Computed values

With DFT (r2SCAN), we obtain for Al substituting for Si in Mg2Si (Pnma) (1 in 16) a N(E) within ~0.4 eV of E_F of 0.210 states/eV per atom.
Calculations on a neutral Y interstitial in YScSe2 (P4/mmm) (32-atom cell) with r2SCAN+D3(BJ)-ATM+SOC (remark: doubtful: a label or description may not fit the structure that was computed) yield a N(E) within ~0.4 eV of E_F of 0.497 states/eV per atom.
Calculations on C4 Ge35 Si1 (R3m) with BEEF-vdW yield a N(E) within ~0.4 eV of E_F of 0.082 states/eV per atom.
With DFT (PBEsol), we obtain for HfPd4In3 (I4/mmm) (remark: doubtful: the k-mesh, or the interpolation on it, may be too coarse) a N(E) within ~0.4 eV of E_F of 0.329 states/eV per atom.
With DFT (PBEsol), we obtain for Hf-site Nb in Al2 Hf1 Ti3 (P-3m1) (1 in 6) a N(E) within ~0.4 eV of E_F of 0.977 states/eV per atom.
With DFT (PBEsol), we obtain for Ba2 O6 Y1 Zr1 (C2/m) a N(E) within ~0.4 eV of E_F of 0.930 states/eV per atom.
With AM05, we obtain for Cu substituting for Ru (site 2 of 5) in Ru5Ni3 (P3m1) (5% Cu) a N(E) within ~0.4 eV of E_F of 1.282 states/eV per atom, a spin polarisation near the Fermi level of -2.91 % and a highest spin magnetic moment among all atomic sites of 0.098 μ_B.
With SCAN, we obtain for Ba6 Ga1 Sb2 (P-62m) a N(E) within ~0.4 eV of E_F of 0.928 states/eV per atom.
Calculations on a neutral vacancy on the Sr sublattice in Ga1 Si1 Sr1 (I4_1md) (30-atom cell) with AM05 yield a N(E) within ~0.4 eV of E_F of 0.386 states/eV per atom.
Calculations on NiPt7Sn8 (P-3m1) with DFT (r2SCAN) (remark: doubtful) yield a N(E) within ~0.4 eV of E_F of 0.332 states/eV per atom.
With hybrid DFT (HSE06), we obtain for Rh-site Sb in Rh3 Ti1 (Pm-3m) (1 in 24) a N(E) within ~0.4 eV of E_F of 0.486 states/eV per atom.
Calculations on a neutral interstitial N atom in Ag2 Ir1 Zn5 (C2/m) (32-atom cell) with vdW-DF-cx yield a N(E) within ~0.4 eV of E_F of 0.274 states/eV per atom.
Calculations on In substituting for Sn in La3RhAl3Sn2 (P31m) (1 in 6) with DFT (r2SCAN) yield a N(E) within ~0.4 eV of E_F of 0.442 states/eV per atom.
Calculations on double perovskite Ba2CaReO6 (I4/m) with DFT (PBEsol) yield a N(E) within ~0.4 eV of E_F of 0.437 states/eV per atom.
With vdW-DF-cx, we obtain for Ge-site Ga (next to 5 Ni and 4 Pt) in Ge2 Ni3 Pt1 (P4mm) (25% Ga) a N(E) within ~0.4 eV of E_F of 0.374 states/eV per atom.
With DFT (r2SCAN), we obtain for Ir-site Au (site 1 of 4) in Co1 Ir9 Ti2 (P4/mmm) (1 in 36) (remark: not the ground state) a N(E) within ~0.4 eV of E_F of 0.744 states/eV per atom, a spin polarisation near the Fermi level of 1.92 %, a total spin magnetic moment of the cell of 11.08 μ_B and a highest spin magnetic moment among all atomic sites of 2.041 μ_B.
Calculations on Ni-site Pt in nickel monoaluminide (I4_1/amd) (1 in 18) with r2SCAN+rVV10+SOC yield a N(E) within ~0.4 eV of E_F of 0.261 states/eV per atom.
Calculations on Cu-site Na (site 2 of 2) in famatinite-type Cu3AsSe4 (1 in 15) with DFT (r2SCAN) yield a N(E) within ~0.4 eV of E_F of 0.348 states/eV per atom.
Calculations on V3 W5 (P4/mmm) with optB88-vdW yield a N(E) within ~0.4 eV of E_F of 0.593 states/eV per atom.
With DFT (PBEsol), we obtain for a neutral vacancy on the Zn sublattice (14-fold site) in Au2 Rh1 Zn3 (P4/mmm) (24-atom cell) a N(E) within ~0.4 eV of E_F of 0.300 states/eV per atom.
Calculations on Ag5 Pd4 (I4/mmm) with DFT-LDA (remark: doubtful) yield a N(E) within ~0.4 eV of E_F of 0.669 states/eV per atom.
Calculations on Ir-site In in L12 TaIr3 (1 in 24) with MS-PBEl yield a N(E) within ~0.4 eV of E_F of 0.379 states/eV per atom.
With DFT (r2SCAN), we obtain for HfTa2Pt2S10 (P-1) a N(E) within ~0.4 eV of E_F of 0.286 states/eV per atom.
Calculations on neutral antisite Se on the Te sublattice in Sc4 Se3 Te1 (Pmmm) (32-atom cell) with HSEsol yield a N(E) within ~0.4 eV of E_F of 0.508 states/eV per atom.